[rev-vdW-DF2//r2SCAN+rVV10] F-Si(110) surface with each top Si atom singly terminated, etch step (*Si)SiF3 + H2O(g) → *SiH + SiF3(OH)(g) (H2O breaking the last Si-Si back bond; once the site has reacted with 2 F2), cell area 1.25 nm² (remark: not checked against measurements; may include the relief of strain in an etched pit): reaction energy (from the separated reactants to the separated products) = -2.14 eV, reaction energy (from the separated reactants to the adsorbed products, before desorption) = -2.51 eV, desorption energy of the gaseous product = 0.37 eV
[r2SCAN+rVV10//rev-vdW-DF2] reaction Ti(CH3CH(CH3)O)4* → Ti(CH3CH(CH3)O)3(CH3C(CH3)O)* + H* on Si-terminated C54-TiSi2(111) (remark: this method puts whole depositions too far uphill): reaction energy (each species adsorbed separately) = 0.70 eV
[rev-vdW-DF2] the reaction CH2CF2* → CHCF2* + H* on Ir(100) (remark: not checked against measurements): reaction energy (each species adsorbed separately) = -0.22 eV
[rev-vdW-DF2] the reaction Al(CH3)F* → Al(CH3)* + F* on Pt(111) (remark: this method puts whole depositions too far uphill; a bond is so stretched that an adsorbate may be little more than its pieces): reaction energy (each species adsorbed separately) = 1.89 eV
[r2SCAN+rVV10] borosilicate glass with four B to 15 Si (modelled as Si30B8O72), reaction Si-O + HCl → Si-Cl + H-O of one molecule with one Si-O bond, at one 1.63 Å bond picked for a low product, with the attacked Si bonded to 4 O, and the leaving O to 1 B and 1 Si at an angle of 137° to the bond (remark: this method missed its lab check on reaction energies; the glass is a bond-switching model): reaction energy (from the free gas and the empty glass, negative if favourable) = -0.38 eV
[RPBE//rev-vdW-DF2] reaction HCl* → Cl* + H* on Si-terminated NiSi2(111) precovered with 10.4 Si per nm², supercell area of 1.15 nm² (remark: not checked against measurements): reaction energy (each species adsorbed separately) = -1.66 eV
[ωB97M-V//r2SCAN+rVV10] α-AlF3(01-12) with a single AlF3 ad-unit, ligand transfer F* + Sn(acac)2 → acac* + SnF(acac), which hands acac to the added Al atom (originally bonded to 5 F), 1.92 nm² supercell (remark: not checked against measurements; the product has a lower form): reaction energy (from the most strongly bound state found to the separated products) = 2.72 eV
[HSE06-D3(BJ)//r2SCAN+rVV10] H-Ge(111) surface with each top Ge atom singly terminated, etch step (*Ge)GeF3 + HF(g) + H2O(g) → *GeH + GeF4(g) + H2O(g) (HF breaking the last Ge-Ge back bond, with H2O as the proton's relay; once the site has reacted with 2 HF), cell area 1.25 nm² (remark: not checked against measurements; may include the relief of strain in an etched pit; other bonds change too; the product probably lies well above its usual form): reaction energy (from the separated reactants to the separated products) = 1.41 eV
[optB88-vdW//rev-vdW-DF2] COH* → CO* + H* on Si/Ti-terminated Ti5Si3(0001) (remark: not checked against measurements; the program warned about an electronic state): reaction energy (each species adsorbed separately) = -2.07 eV
[HSE06-D3(BJ)//r2SCAN+rVV10 with a CCSD(T) cluster correction] hydroxylated α-cristobalite SiO2(101) (single silanols, 4.9 OH/nm²), reaction O-SiH3* + OH → O-SiH2(OH)* + H (ligand's substitution by a radical; following O-H* + SiH3(NiPr2) → O-SiH3* + HNiPr2; the grafted Si is bonded to one O of the surface), cell area 1.63 nm² (remark: not checked against measurements): reaction energy (from the separated reactants to the separated products) = -2.01 eV, reaction energy (from the separated reactants to the adsorbed products, before desorption) = -2.05 eV, desorption energy of the gaseous product = 0.04 eV
[r2SCAN+rVV10//rev-vdW-DF2] reaction AlH(CH3)2F* + RuF4* → Al(CH3)2F* + RuHF4* on the Al/Ru-terminated RuAl(110) surface (remark: this method puts whole depositions too far uphill; the energy of spin polarization is rev-vdW-DF2's; the slab's lower magnetic state isn't used): reaction energy (each species adsorbed separately) = 0.08 eV
[rev-vdW-DF2] the reaction NH* + O* → OH* + N* on Rh(100) (remark: not checked against measurements): reaction energy (each species adsorbed separately) = 0.17 eV
[r2SCAN+rVV10//rev-vdW-DF2] CHOH* → HCO* + H* on D0₂₃-ZrAl3(110), Al-terminated (remark: not checked against measurements): reaction energy (each species adsorbed separately) = -0.77 eV
[RPBE//r2SCAN+rVV10] InF3(01-12), ligand transfer F* + BCl3 → Cl* + BFCl2, which hands Cl to a top In atom (originally bonded to 6 F; already with 2 Cl in place of as many F), 1.17 nm² cell (remark: not checked against measurements; a state may be metastable): reaction energy (from the separated reactants to the separated products, in the surface's lowest form found) = -0.27 eV
[rev-vdW-DF2] scission of SiH3CH3* into CH3* and SiH3* on Si-terminated MoSi2 (112) in its tetragonal form, precovered with 4.0 N(CH3)2 per nm², supercell area of 1.24 nm² (remark: not checked against measurements; an adsorbed state may be short-lived): reaction energy (each species adsorbed separately) = -0.19 eV
[r2SCAN+rVV10//rev-vdW-DF2] WF6* + Si(CH3)3* → WF5* + SiF(CH3)3* on W(110) (remark: this method puts whole depositions too far uphill; an adsorbed state has a lower form, perhaps behind a barrier): reaction energy (each species adsorbed separately) = -1.47 eV
[r2SCAN+rVV10//rev-vdW-DF2] reaction TiI* → Ti* + I* on Al-terminated γ-TiAl(110) precovered with 17.5 Al per nm², supercell area of 1.37 nm² (remark: this method puts whole depositions too far uphill; the slab's lower magnetic state isn't used): reaction energy (each species adsorbed separately) = 0.66 eV
[optB88-vdW//rev-vdW-DF2] HI* dissociation to H* + I* on Si-terminated tetragonal WSi2(112) at a preadsorbed I density of 6.4 nm⁻², supercell area of 1.24 nm² (remark: not checked against measurements; the surface itself rearranges): reaction energy (each species adsorbed separately) = -0.89 eV
[optB88-vdW//rev-vdW-DF2] dissociation step *CH3NC(CH3)(O)NCH3 → *CH3NC(CH3)O + *CH3N on the (111) facet of Cu (remark: not checked against measurements): reaction energy (each species adsorbed separately) = -1.44 eV
[optB88-vdW//rev-vdW-DF2] decomposition of adsorbed SiCl3 to adsorbed SiCl2 and adsorbed Cl on silicon-terminated HfSi(210) (indexed with b < c < a) (remark: not checked against measurements): reaction energy (each species adsorbed separately) = -0.35 eV
[optB88-vdW//rev-vdW-DF2] reaction Hf(CH3)Cp2* → Hf(CH3)(Cp)* + (Cp)* on Hf/N-terminated HfN(100) (remark: this method puts whole depositions too far uphill): reaction energy (each species adsorbed separately) = -0.81 eV
[rev-vdW-DF2] reaction Sc(Me-amd)Cp2* → Sc(CH3NC(CH3)NCH2)Cp2* + H* on Sc/Si-terminated ScSi(010) (axes c < a < b), Me-amd: N,N'-dimethylacetamidinate (remark: this method puts whole depositions too far uphill; an adsorbate's ring lies on the surface, and has nearly left its metal): reaction energy (each species adsorbed separately) = 0.10 eV
[RPBE//rev-vdW-DF2] the reaction CH3CH2I* → CH2CH2I* + H* on Mo(110) precovered with 2.3 (Cp) per nm², 1.75 nm² cell (remark: not checked against measurements; an adsorbed state may be short-lived): reaction energy (each species adsorbed separately) = 0.27 eV
[r2SCAN+rVV10//rev-vdW-DF2] the reaction Si3H8* → SiH3SiH2SiH2* + H* on Co/Si-terminated CoSi(100) precovered with 3.2 Me-amd per nm², 1.56 nm² cell, Me-amd: N,N'-dimethylacetamidinate (remark: not checked against measurements; it may split as it lands; the layer rearranges into a lower form than its reference; the layer has a lower arrangement that the search missed; the slab's lower magnetic state isn't used): reaction energy (each species adsorbed separately) = -0.40 eV
[rev-vdW-DF2] the reaction NiCp(NO)* + H* → Ni(NO)* + CpH* on Ni(111) (remark: this method puts whole depositions too far uphill; a ligand is bound by another atom than usual): reaction energy (each species adsorbed separately) = 0.53 eV
[optB88-vdW//rev-vdW-DF2] loss of one O atom from adsorbed CO2 to the surface, forming CO* and O*, on Al-terminated Ni2Al3(10-11) (remark: not checked against measurements): reaction energy (each species adsorbed separately) = -1.02 eV
[r2SCAN+rVV10] a-SiC:H (42 at.% H, Si40C44H60), reaction Si-C + H2S → Si-SH + H-C of one molecule with one Si-C bond, one 1.9 Å bond, chosen for its low-lying saddle point, between the attacked Si (bonded to 4 C) and the leaving C (bonded to 4 Si, at 86°, 121° and 122° to the bond) (remark: this method missed its lab check on reaction energies; the glass is a bond-switching model): reaction energy (from the free gas and the empty glass, negative if favourable) = 1.24 eV
[rev-vdW-DF2 on r2SCAN+rVV10 geometries] amorphous CaMgSi2O6, reaction Mg-O + NH3 → Mg-NH2 + H-O of one molecule with one Mg-O bond, lowest found in a search over such bonds (remark: the same calculation in r2SCAN+rVV10 missed its lab check on reaction energies; a learned potential made the glass; the search is unsure in glasses with a metal; the attacked bond doesn't fully break): reaction energy (from the free gas and the empty glass, negative if favourable) = 0.38 eV
[r2SCAN+rVV10] hydrogenated amorphous carbon (a-C:H) with 36% H (modelled as C96H54), reaction C=C + HBr → C(Br)-CH of one molecule with one C=C bond, at one 1.37 Å bond picked for a low product, with the attacked C bonded to 1 H and 2 C, and the double bond's other C to 3 C at angles of 108° and 127° to the bond (remark: this method missed its lab check on reaction energies; the glass is a bond-switching model): reaction energy (from the free gas and the empty glass, negative if favourable) = -1.81 eV
[ωB97M-V//r2SCAN+rVV10] fluorinated rutile SnO2(110) (9.3 F/nm²), ligand transfer F* + Si(CH3)4 → CH3* + SiF(CH3)3, which hands CH3 to a top Sn atom (originally bonded to 5 O and 1 F), 1.29 nm² supercell (remark: not checked against measurements; sensitive to the slab's thickness): reaction energy (from the separated reactants to the separated products, in the surface's lowest form found) = -1.21 eV
[RPBE//rev-vdW-DF2] Al(CH2CHCH2)(N(CH3)2)* → Al(CH2CHCH2)* + N(CH3)2* on the Al-terminated NiAl(100) surface (remark: this method puts whole depositions too far uphill): reaction energy (each species adsorbed separately) = 0.03 eV
[RPBE//r2SCAN+rVV10] otherwise H-covered Ge(001)-2×1, reaction F* + H* → HF(g) (recombinative desorption) at facing atoms of two dimer rows (Ge-F and Sn-H), 2.56 nm² cell (remark: not checked against measurements; a state with two lone dangling bonds may have a lower, spin-polarized form): reaction energy (to the separated products) = 1.33 eV, reaction energy (to the adsorbed products, before desorption) = 1.03 eV, desorption energy of the gaseous product = 0.30 eV